First-principles data

crystal & space group & case & functional & result & experiment \\
\hline
TlBa$_{6}$Sr$_{6}$(O$_{2}$)$_{13}$(100) slab & P$\bar{1}$ & - & r2SCAN meta-GGA & workfunction 4.41 eV & - \\
RbNb$_{3}$O$_{7}$(O$_{2}$) & C2/m & (100) slab & r2SCAN meta-GGA & ionization potential (semilocal DFT) 4.57 eV; EA (semi-local DFT) 2.15 eV & - \\
BiGaO$_{3}$ & I4/m & - & r2SCAN meta-GGA & rigidity modulus 32 GPa; E-modulus 82 GPa & - \\
GaIrO3 & R-3 & - & r2SCAN meta-GGA & rigidity modulus 78 GPa; E-modulus 212 GPa & - \\
Ni$_{3}$Ir$_{4}$Zn(0001) slab & P$\bar{6}$m2 & slab: large & r2SCAN meta-GGA & adsorption energy of H$_{2}$O calculated with the r²SCAN functional -0.60 eV; adsorption energy of NH$_{3}$ calculated with the r²SCAN functional -1.07 eV; r2SCAN adsorption energy difference (H$_{2}$O minus NH$_{3}$) 0.46 eV & - \\
WO3 & P63 & - & HSE06 hybrid DFT & calculated min. direct gap 3.35 eV & WO3 (P21/c): smallest direct gap 3.5 eV (direct optical gap, photoelectrochemical) \\
Li$_{2}$VO$_{3}$ & C2/m & - & r2SCAN+U & rigidity modulus 81 GPa; E-modulus 198 GPa & - \\
Hf$_{3}$Zr$_{5}$O$_{15}$ & Fmm2 & - & r2SCAN meta-GGA & density 7.65 g cm⁻³; E$_{hull}$ (compound itself excluded from the hull) 79 meV/atom; atomization energy per atom 7.53 eV per atom & - \\
W$_{4}$As & P4/nmm & - & r2SCAN meta-GGA & density 15.91 g cm⁻³; E$_{hull}$ (compound itself excluded from the hull) 94 meV/atom; atomization energy per atom 6.89 eV per atom; density of states at the Fermi energy 0.45 per eV per atom & - \\
ZnBeSe2 & P3m1 & - & r2SCAN meta-GGA & K$_{0}$ 71 GPa & - \\
Tl3PO4 & P63 & - & a fit to the RPA's screening (on r2SCAN's bands) & range-separation parameter μ 1.23 Å⁻¹ & - \\
CaSm4CdNi2O12 & P-1 & - & r2SCAN meta-GGA & average volume per atom 12.2 Å^3/atom & - \\
MgZr$_{2}$N & P6$_{3}$/mmc & - & r2SCAN meta-GGA & density 5.05 g cm⁻³; E$_{hull}$ (compound itself excluded from the hull) 56 meV/atom; atomization energy per atom 5.45 eV per atom; density of states at the Fermi energy 0.46 per eV per atom & - \\
Sm$_{2}$MnScO$_{6}$(010) slab & P2$_{1}$/c & on: anion & r2SCAN+U & E$_{ads}$(H) on an anion -0.80 eV & - \\
Hf2TiOs2Pd2 & I4/mmm & - & r2SCAN meta-GGA & rigidity modulus 90 GPa; E-modulus 237 GPa & - \\
Ca$_{3}$MgTeSe$_{3}$ & P4/mmm & - & r2SCAN+rVV10 & average volume per atom 25.9 Å^3/atom & - \\
Lu$_{2}$Ti$_{2}$O$_{5}$Se$_{2}$ & R3m & - & r2SCAN meta-GGA & formation energy from the elements -2.85 eV per atom & - \\
BaNb$_{4}$O$_{6}$ & P4/mmm & - & r2SCAN meta-GGA & total magnetic moment per atom 0.00 μB per atom & - \\
V$_{2}$Ru(102) slab & I4/mmm & - & r2SCAN meta-GGA & surface energy 3.15 J m-2 & - \\
Pd$_{3}$Pb$_{3}$Bi$_{4}$ & R$\bar{3}$ & - & r2SCAN+rVV10 & density 11.14 g cm⁻³; E$_{hull}$ (compound itself excluded from the hull) 57 meV/atom; atomization energy per atom 3.43 eV per atom; density of states at the Fermi energy 0.47 per eV per atom & - \\
RbSc$_{3}$Ta$_{2}$Te$_{2}$O$_{16}$ & P2/c & - & r2SCAN meta-GGA & average volume per atom 12.8 Å^3/atom & - \\
NbAl & Cmmm & - & r2SCAN meta-GGA & K$_{0}$ 154 GPa & - \\
Li$_{3}$CuS$_{2}$ & P4$_{2}$/mcm & - & HSE06 hybrid DFT & formation energy from the elements -1.17 eV per atom & - \\
chalcopyrite AgInS2 & I-42d & - & PBE0 & calculated min. direct gap 2.17 eV; density 4.81 g cm⁻³; E$_{hull}$ (compound itself excluded from the hull) -63 meV/atom & band gap 1.87 eV (chalcopyrite, 300 K), density 4.97 g/cm³ (chalcopyrite) \\